When a neutral Cd vacancy (site 7 of 7) in Cd7Se6Te [R3m] (42-atom cell, from the pure elements) is calculated with LAK (remark: doubtful: it includes the strain energy of another functional's geometry), the E_form is 3.81 eV.
We ran DFT-r2SCAN on a Vac_As[0] center (site 2 of 8) in ordered In0.75Al0.25As [Pm] (32-atom supercell, elemental reference states) (remark: doubtful: it includes the strain energy of another functional's geometry) and found that its E_form is 2.36 eV.
We ran r2SCAN+D3(BJ) on a H_i[0] center in Cs2ZrO3 [Cmcm] (36-atom supercell, elemental reference states) (remark: doubtful) and found that its E_form is 2.33 eV.
We ran mBEEF on a Li_i[0] center in ScWF6 [Fm-3m] (32-atom supercell, elemental reference states) (remark: doubtful: it includes the strain energy of another functional's geometry) and found that its E_form is 0.64 eV.
When a neutral Ag-on-Nb antisite in Ag3NbSe2Te2 [Cmm2] (32-atom cell, from the pure elements) is calculated with r2SCAN+D3(BJ) (remark: doubtful: it includes the strain energy of another functional's geometry), the E_form is 4.74 eV.
When a Vac_S[0] center (site 2 of 3) in Li5AlS4 [P21/m] (40-atom supercell, elemental reference states) is calculated with DFT-PBEsol, the E_form is 3.74 eV.
We ran DFT-r2SCAN on a Vac_Pd[0] center in Ti4Co3Pd [R-3m] (32-atom supercell, elemental reference states) (remark: doubtful) and found that its E_form is 1.72 eV.
We ran MACE-MPA-0 (machine-learned potential) on a neutral Ge vacancy in BaPdGe2 [R-3m] (52-atom cell, from the pure elements) and found that its E_form is 1.14 eV.
We ran DFT-HSE06 on a Ga_Cu[0] center (site 1 of 4) in Cu4GaTe5 [Cm] (30-atom supercell, elemental reference states) (remark: doubtful: it includes the strain energy of another functional's geometry) and found that its E_form is -1.15 eV.
When a Vac_La[0] center in LaGaSe2 [Pmn21] (32-atom supercell, elemental reference states) is calculated with TM (remark: doubtful: it includes the strain energy of another functional's geometry), the E_form is 6.20 eV.
We ran r2SCAN+rVV10+SOC on a Vac_S[0] center (2-fold site) in PtGeS2Se [C2/m] (30-atom supercell, elemental reference states) (remark: doubtful: it includes the strain energy of another functional's geometry) and found that its E_form is 2.27 eV.
We ran DFT-PBEsol on a Vac_N[0] center (next to 6 Hf) in ScHf3N4 [Pm-3m] (32-atom supercell, elemental reference states) and found that its E_form is 3.70 eV.